| Compound | Case | Functional | Remark | Isotropic ²⁹Si hyperfine coupling a [MHz] | Axial ²⁹Si hyperfine coupling b (A∥ = a + 2b) [MHz] |
|---|---|---|---|---|---|
| β-SiC | vanadium-on-Si substitution, 3C polytype, charge 0, spin 1/2, about D2d symmetry, nucleus: Si with 4 C at 1.87 to 1.89 Å, 3.1 Å from the atom with the most spin, mean of 8 alike | r2SCAN on HSE06 geometries | the isotropic part lacks core polarization | -29.5 | -1.59 |
| Si | substitutional Au next to substitutional Sb, charge +1, spin 1/2, about Cs symmetry, nucleus: Si with 4 Si at 2.34 to 2.36 Å, 3.75 Å from the atom with the most spin | HSE | the ground state is unsure; the isotropic part lacks core polarization | -14.4 | -4.03 |